DFT results

* La8Cu2Al (C2/m): r²SCAN unscreened plasma energy of free electrons 2.64 eV, least unscreened plasma energy over polarisations 2.35 eV, lowest plasmon 10.83 eV, plasmonic quality −ε1/ε2 at 633 nm 0.49, sunlight absorbed by an opaque piece 33 %, daylight through a 10 nm film 21 %
* PtAuIn (Pmc21): r²SCAN unscreened plasma energy of free electrons 5.93 eV, least unscreened plasma energy over polarisations 4.65 eV, lowest plasmon 10.46 eV, plasmonic quality −ε1/ε2 at 633 nm 0.13, sunlight absorbed by an opaque piece 37 %, daylight through a 10 nm film 40 %
* LaRhCuGaSn (P4/nmm): r²SCAN unscreened plasma energy of free electrons 4.37 eV, least unscreened plasma energy over polarisations 2.78 eV, lowest plasmon 12.84 eV, plasmonic quality −ε1/ε2 at 633 nm 0.46, sunlight absorbed by an opaque piece 39 %, daylight through a 10 nm film 37 %
* SrNiBi2 (C2/m): r²SCAN+rVV10 unscreened plasma energy of free electrons 4.64 eV, least unscreened plasma energy over polarisations 1.38 eV, lowest plasmon 13.12 eV, plasmonic quality −ε1/ε2 at 633 nm 0.98, sunlight absorbed by an opaque piece 40 %, daylight through a 10 nm film 53 %
* Mg6Au5In (Immm): r²SCAN unscreened plasma energy of free electrons 7.68 eV, least unscreened plasma energy over polarisations 7.25 eV, lowest plasmon 8.30 eV, plasmonic quality −ε1/ε2 at 633 nm 2.5, sunlight absorbed by an opaque piece 13 %, daylight through a 10 nm film 23 %
* Sr2BiZnO5 (Cmc21): r²SCAN unscreened plasma energy of free electrons 1.55 eV, least unscreened plasma energy over polarisations 0.63 eV, lowest plasmon 0.99 eV, interband onset 2.33 eV, width of clear window above plasmon 1.34 eV, sunlight absorbed by an opaque piece 83 %
* TiIr4Zn2Ge (P4/mmm): r²SCAN unscreened plasma energy of free electrons 3.46 eV, least unscreened plasma energy over polarisations 2.86 eV, lowest plasmon 20.22 eV, sunlight absorbed by an opaque piece 49 %, daylight through a 10 nm film 20 %, width of hyperbolic range 0.00 eV
* Ca2LaInN (P4/mmm): r²SCAN+rVV10 unscreened plasma energy of free electrons 2.96 eV, least unscreened plasma energy over polarisations 2.91 eV, lowest plasmon 10.28 eV, sunlight absorbed by an opaque piece 61 %, daylight through a 10 nm film 39 %, width of hyperbolic range 0.00 eV
* LaPdBi2 (I4/mmm): r²SCAN+rVV10 unscreened plasma energy of free electrons 3.87 eV, least unscreened plasma energy over polarisations 2.76 eV, lowest plasmon 12.66 eV, plasmonic quality −ε1/ε2 at 633 nm 0.10, sunlight absorbed by an opaque piece 42 %, daylight through a 10 nm film 31 %
* La3Pd7Si4 (C2/m): r²SCAN unscreened plasma energy of free electrons 2.70 eV, least unscreened plasma energy over polarisations 2.31 eV, lowest plasmon 14.06 eV, sunlight absorbed by an opaque piece 46 %, daylight through a 10 nm film 26 %, width of hyperbolic range 0.00 eV
* Th2CoNi (P21/m): r²SCAN unscreened plasma energy of free electrons 4.82 eV, least unscreened plasma energy over polarisations 3.92 eV, lowest plasmon 13.83 eV, plasmonic quality −ε1/ε2 at 633 nm 0.09, sunlight absorbed by an opaque piece 37 %, daylight through a 10 nm film 16 %
* Mg4RhAg3 (P4/mmm): r²SCAN unscreened plasma energy of free electrons 6.30 eV, least unscreened plasma energy over polarisations 5.51 eV, lowest plasmon 8.28 eV, plasmonic quality −ε1/ε2 at 633 nm 1.2, sunlight absorbed by an opaque piece 23 %, daylight through a 10 nm film 31 %